crystal & symmetry & theory & wavelength (dip in reflectance) [nm] & reflectance (dip in reflectance) [%] \\
\hline
Y2ScRhGa3Sn2 & Amm2 & r2SCAN meta-GGA & 440 & 50 \\
MgZrPt2 & Fm-3m & r2SCAN meta-GGA & 400 & 32 \\
FePdAu$_{2}$ & P4/mmm, No. 123 & r2SCAN meta-GGA & 500 & 56 \\
TiCu$_{2}$Au & F-43m, No. 216 & r2SCAN meta-GGA & 420 & 41 \\
YMgPdIn & F-43m & r2SCAN meta-GGA & 530 & 30 \\
Ca$_{2}$Cu$_{3}$Si & P6$_{3}$/mmc, No. 194 & r2SCAN meta-GGA & 600 & 45 \\
BaAu$_{3}$Al$_{2}$ & Cmcm, No. 63 & r2SCAN meta-GGA & 470 & 48 \\
La$_{2}$N & P-3m1, No. 164 & r2SCAN+rVV10 & 450 & 16 \\
Ti$_{3}$MoIr$_{2}$ & P4/mmm, No. 123 & r2SCAN meta-GGA & 400 & 51 \\
Ba$_{2}$PtZn$_{3}$Ge$_{4}$ & P-4m2, No. 115 & r2SCAN meta-GGA & 650 & 46 \\
Ba2CuZn4Ga3 & P-4m2 & r2SCAN meta-GGA & 420 & 50 \\
HfMnRu$_{2}$ & P4/mmm, No. 123 & r2SCAN meta-GGA & 540 & 49 \\